First-principles data

r2SCAN gives a Si interstitial in Ni2N (P4/mmm, No. 123) a binding energy of one added Si atom of -1.42 eV, a volume that one added Si atom takes up of 10.2 Å³ and a change of the cell's net moment with one Si atom added of 0.00 μB.